Simulation summary

anatase TiO2 with 1 Al for Ti and 1 interstitial H in 8 formula units, lowest arrangement found, stress-free, space group P1, the ideal anatase cell's axes a ≤ b / PBEsol on r2SCAN+rVV10 geometries (remark: not checked against measurements) / average Born effective charge of O along the a axis -3.07 e / mean Born charge of oxygen in the b direction -2.94 e / ⟨Z*cc⟩ of O -2.60 e / average Born effective charge of H along the a axis 0.63 e / mean Born charge of hydrogen in the b direction 0.54 e / ⟨Z*cc⟩ of H 0.47 e
N on O's site in amorphous InGaZnO4 of low density (4.75 g/cm³), at an O site originally bonded to Zn at 1.95 Å, Zn at 2.00 Å, Zn at 2.05 Å, In at 2.06 Å / DFT (r2SCAN) (remark: a learned potential made the glass; not checked against measurements, and a related check on crystals missed; one site in one model) / (+1/-1) level relative to the valence band maximum 0.96 eV
initially clean amorphous HfO2 with 10.0 O atoms per nm² each replaced by 2 F, 1.20 nm² surface cell / HSE06//r2SCAN+rVV10 (remark: a rebuilt layer, which a real surface needn't reach; one patch of a glass that a learned potential made; the slab may be too thin) / shift of the vacuum level from the unmodified surface, relative to the potential deep in the slab 1.99 eV
neutral Sr atom interacting with a neutral Pt atom in vacuum, pair energy minus the sum of the isolated-atom energies, lowest state found / scalar-relativistic LDA (remark: not checked against measurements; lacks spin-orbit coupling, which matters here) / interatomic potential energy U(r) at r = 1.8 Å 0.122 eV / interatomic potential energy U(r) at r = 2 Å -3.535 eV / interatomic potential energy U(r) at r = 2.2 Å -4.793 eV
SiO2/Si(001) interface with a nearby oxygen vacancy, 0.0 Å into the Si from interface 1, total charge 0, reaction: Si-Si + H2O → Si-OH + H-Si / HSE06 + transition-state theory with a kT/h prefactor (remark: one path at one site in one model; the bonds that change differ from those named; may include a change elsewhere in the stack; not checked against measurements) / base-10 logarithm of the zero-point-corrected forward rate in s⁻¹ at 125 °C -12.3 / base-10 logarithm of the zero-point-corrected forward rate in s⁻¹ at 400 °C -1.8 / common logarithm of the zero-point-corrected back-reaction rate in s⁻¹ at 125 °C -15.1 / common logarithm of the zero-point-corrected back-reaction rate in s⁻¹ at 400 °C -3.5
amorphous Si3N4, surface groups: 4.3 NH2/nm² + 4.3 NH/nm², reaction [C6H4N3]* + Ru(tmm)(CO)3 → [C6H4N3]Ru(tmm)(CO)2* + CO (Ru(tmm)(CO)3 = tricarbonyl(trimethylenemethane)ruthenium) at a full inhibitor layer of benzotriazole (bound by benzotriazole + NH2* → C6H4N3* + NH3; 3.4 per nm²), in-plane cell area 1.16 nm², pressure of the gas 10 Pa / transition-state theory on ωB97M-V//r2SCAN+rVV10 (remark: not checked against measurements; from a constrained structure, not a true saddle; its edge-sharing tetrahedra may be unusually reactive; one patch of a glass that a learned potential made; the slab has a lower form; with estimated vibrations) / decadic logarithm of the rate coefficient in s⁻¹ for reaction out of the adsorbed state at 250 °C -23.3
gas-phase reaction Mo(CH2CHCH2)4 → Mo(CH2CHCH2)2(CH2CHCH) + CH3CHCH2 / r2SCAN+rVV10//PBE0-D3(BJ) (remark: not checked against measurements) / enthalpy of reaction at 298 K 152.1 kJ/mol
glassy AlF3, reaction Al(C2H5)* + F* + C2H6(g) → Al(C2H5)2* + HF(g) at a top Al atom (originally bonded to 5 F), 1.39 nm² surface cell / rev-vdW-DF2//r2SCAN+rVV10 (remark: not checked against measurements; a state may be metastable; one site of one small amorphous model) / reaction energy of the ligand uptake step 2.96 eV
gas-phase dissociative ionization e⁻ + SbEtCl2 → SbCl2 + C2H5⁺ + 2 e⁻ / r2SCAN-D4//ωB97X-D3(BJ) (remark: not checked against measurements) / thermodynamic threshold (T = 0 K) 10.45 eV
(0001)-oriented alpha-quartz SiO2 substrate with 9.7 geminal surface hydroxyls per nm², ordered monolayer of the silanetriol C11H26O3Si (O-H* + R-Si(OH)3 → O-Si(OH)2R* + H2O, R = undecyl), packing density 4.87 molecules/nm², 1 per supercell / rev-vdW-DF2 (remark: this kind of calculation missed its lab check; such tilts were far too large; the silanes aren't cross-linked; includes a rearrangement of the surface) / polar angle of the tail axis measured from the substrate normal 36 deg
ring-closed CH2CH2CH2CH2CH2CH2 adsorbed on the aluminum-terminated (100) face of RuAl / detailed balance with unit sticking on r2SCAN+rVV10//rev-vdW-DF2 (remark: the same calculation in rev-vdW-DF2 missed its lab check on binding energies) / log10 of the desorption rate constant in s⁻¹ at 200 °C 10.8 / log10 of the desorption rate constant in s⁻¹ at 300 °C 11.5 / log10 of the desorption rate constant in s⁻¹ at 400 °C 11.9
lone Ti adatom on pristine Si(100) (asymmetric dimers, p(2×2) periodicity) / transition-state theory on rev-vdW-DF2 with r2SCAN+rVV10's prefactor (remark: the same calculation in r2SCAN+rVV10 missed its lab check on barriers; assumes that the spin changes freely along the path) / k_hop per path along the easiest direction (T = 25 °C) 3.5e-14 s⁻¹ / k_hop per path along the easiest direction (T = 100 °C) 7.2e-09 s⁻¹ / k_hop per path along the easiest direction (T = 250 °C) 0.0083 s⁻¹ / k_hop per path along the easiest direction (T = 400 °C) 19 s⁻¹